DFT results

At the HSE06 level, BiSbTe2S [R3m] shows an assured m*_DOS,e (HSE06) of 0.44 m_0, a smallest HSE06 direct gap between the first and second conduction bands near the band edge (up to 5 eV) of 0.71 eV and a mean conduction-band effective mass parallel to the layers from HSE06 of 0.14 m_0.